Calculated properties

orthorhombic CsSrBr3 (cesium strontium bromide) in Pnma, (001)-oriented surface, 12.1 Å film
functional: GGA-PBEsol
ionization energy: 6.57 eV

monoclinic KHS (potassium bisulfide) in P21/m, (110)-oriented surface, 9.5 Å film
functional: GGA-PBEsol
ionization energy: 4.61 eV